hexagonal ordered Ta0.5Nb0.5Te2 (P-6m2, no. 187), neutral Ta-site vacancy, supercell size: 24 atoms, reference: pure elements / PBE+D3(BJ) / defect formation energy: 2.14 eV
monoclinic ordered AsSbSe1.5Te1.5 (Cm, no. 8), neutral As-on-Sb antisite (site 1 of 2), supercell size: 30 atoms, reference: pure elements / SevenNet-l3i5 (machine-learned potential) (remark: doubtful: it includes the strain energy of another functional's geometry) / defect formation energy: 0.12 eV
tetragonal LaC2 (I4/mmm), neutral O interstitial, 24-atom cell, La-rich / MACE-MPA-0 (machine-learned potential) / defect formation energy: -2.26 eV
trigonal ordered Mg0.25Hg0.25Zn0.5S (P3m1, no. 156), neutral Hg-site vacancy, supercell size: 32 atoms, reference: pure elements / PET-OMat-S (machine-learned potential) / defect formation energy: 2.19 eV
Co3Ni2Si10 (C2/m), neutral Si vacancy (site 1 of 5), 45-atom cell, from the pure elements / PBEsol / defect formation energy: 2.64 eV
tetragonal Au2 Pd1 (I4/mmm, no. 139), neutral Pd interstitial, supercell size: 27 atoms, chemical potential limit: Au-rich / PBE (remark: doubtful) / defect formation energy: 5.74 eV
monoclinic ordered Sn0.125Si0.875 (Pm, no. 6), neutral Si-on-Sn antisite, -1% biaxial epitaxial strain on (001), i.e. {10-10} of the hexagonal parent, 32-atom simulation cell, tin-rich environment / PBE (remark: doubtful: it includes the strain energy of another functional's geometry) / defect formation energy: -1.06 eV
HfZrTiN3 (P3m1), neutral Zr vacancy, 24-atom cell, from the pure elements / r2SCAN / defect formation energy: 2.35 eV
orthorhombic ordered Hf0.75Zr0.25O2 (Amm2, no. 38), neutral O-site vacancy (site 5 of 6), supercell size: 24 atoms, reference: pure elements / WC (remark: doubtful: it includes the strain energy of another functional's geometry) / defect formation energy: 6.45 eV
orthorhombic Na2 O2 Pt1 (Immm, no. 71), neutral Pt interstitial, (001) biaxial strain ε = -1.2%, 35-atom cell, relative to the pure elements / PBE / defect formation energy: 4.01 eV
InGa3Te2Se2 (P3m1), neutral Ga-on-Te antisite (site 1 of 2), 32-atom cell, from the pure elements / PBE+D3(BJ) / defect formation energy: 2.04 eV
trigonal Ca1 Mg1 O3 Zn1 (P3m1, no. 156), neutral Zn-site vacancy, supercell size: 24 atoms, reference: pure elements / PBE (remark: doubtful: it includes the strain energy of another functional's geometry) / defect formation energy: 5.40 eV
ScAlN2 (P-6m2), neutral Al vacancy, 48-atom cell, from the pure elements / PET-OMat-S (machine-learned potential) / defect formation energy: 5.89 eV
dithallium oxide, neutral Tl-site vacancy in a sheet, supercell size: 36 atoms, chemical potential limit: O-rich / r2SCAN+D3(BJ)-ATM (remark: doubtful: it includes the strain energy of another functional's geometry) / defect formation energy: 0.65 eV
orthorhombic ordered In0.75Ga0.25P0.25As0.75 (Pmm2, no. 25), neutral In-on-Ga antisite, supercell size: 32 atoms, reference: pure elements / PBE (remark: doubtful: it includes the strain energy of another functional's geometry) / defect formation energy: 0.40 eV
orthorhombic Ir1 O5 W1 (Amm2, no. 38), neutral interstitial Li atom, supercell size: 28 atoms, reference: pure elements / vdW-DF2 (remark: doubtful: it includes the strain energy of another functional's geometry) / defect formation energy: -3.03 eV